Computed values

orthorhombic NiCo3Si8 (Cmmm), under biaxial strain of -0.5% in the (001) plane by DFT (LDA) -> electronic density of states near the Fermi level (within about 0.4 eV) 0.263 states/eV per atom, E(ε) − E(0) 0.724 meV atom⁻¹, ⟨σ_∥⟩ (tension positive) -1.670 GPa
LaFe4P12 (Im-3), +1.5% biaxial strain in the (001) plane by DFT-PBEsol (remark: doubtful) -> electronic density of states near the Fermi level (within about 0.4 eV) 0.298 states/eV per atom
Ag2CuO3 (C2/c), +3% uniaxial strain along [100] by DFT-PBEsol -> electronic density of states near the Fermi level (within about 0.4 eV) 0.500 states/eV per atom, E(ε) − E(0) 1.943 meV atom⁻¹, uniaxial normal stress (compression negative) 1.659 GPa
SrInGe (Pnma) by DFT-PBEsol -> electronic density of states near the Fermi level (within about 0.4 eV) 0.343 states/eV per atom